First-principles data

crystal & space group & system & method & remark & result \\
\hline
HfZrSe4 & P21/m & sheet, 1 layer & LDA & - & cleavage energy E$_{cl}$ 0.32 J/m2 \\
Bi$_{3}$SbTe$_{6}$ & - & isolated sheet & PBE0@PBE & - & calculated largest gap near E$_{F}$ 1.889 eV; calculated gap between the highest occupied and lowest unoccupied levels 1.889 eV \\
defect chalcopyrite Ga$_{2}$ZnS$_{4}$ & - & nitrogen dopant on a sulfur site (NS), 1 in 20 & LDA & doubtful: it includes the strain energy of another functional's geometry & substitutional energy 2.23 eV \\
In$_{3}$Al$_{3}$P$_{5}$As & P1 & - & PET-OMAD-S (machine-learned potential) & - & heat of formation -0.36 eV per atom \\
Zr$_{2}$Si$_{2}$SeS & P4mm & - & r2SCAN & - & calculated energy band gap 0.00 eV \\
AlS & - & Ge substituting for Al in a sheet, 1 in 18 & r2SCAN & - & work function φ 3.95 eV \\
AlCuCo$_{2}$ & - & thin (001)-oriented layer, about 8 Å thick (on the ordered crystal's own axes), with In for the outermost Al & r2SCAN & - & electronic DOS in a window of about ±0.2 eV centered on the Fermi energy 0.620 states/eV per atom; electron spin polarization in an energy window around E$_{F}$ -36.81 %; maximum local spin moment 1.880 Bohr magnetons \\
Ni$_{3}$CoSi$_{8}$ & Pm$\bar{3}$m & neutral silicon monovacancy (VSi), 24-atom cell, from the pure elements & PBEsol & - & formation enthalpy 1.78 eV \\
NiPdSi$_{2}$ & Pmn2$_{1}$ & neutral silicon-on-nickel antisite defect (SiNi), 32-atom cell, from the pure elements & r2SCAN & doubtful: it includes the strain energy of another functional's geometry & formation enthalpy 2.57 eV \\
ordered SnS$_{1.75}$Se$_{0.25}$ & Pm & - & PBE+D3(BJ) & - & lattice parameter along the a axis 6.381 Å; b 3.686 Å; lattice parameter c 11.73 Å \\
ordered CsCl$_{0.5}$I$_{0.5}$ & R$\bar{3}$m & - & PBE0@PBE & - & calculated minimum vertical band gap 5.963 eV \\
wolframite TaInO$_{4}$(001) surface & - & 10.3 Å film & r²SCAN+rVV10 & - & electron affinity 3.72 eV \\